Within DFT (LDA), Ca3ZnO (Pm-3m) is found to have a cell volume per atom of 20.6 Å3/atom. F1 O3 Sc1 Sr2 (P4/nmm, #129) was studied in DFT-r2SCAN, where its cell volume per atom equals 15.1 Å3/atom. Ir2 Ti1 (Fd-3m, #227) was studied in PET-MAD-S 1.6 (machine-learned potential), where its cell volume per atom equals 15.9 Å3/atom. Within SevenNet-0 (machine-learned potential), Co1 Mn1 Ti6 (I4/mmm, #139) is found to have a cell volume per atom of 15.6 Å3/atom.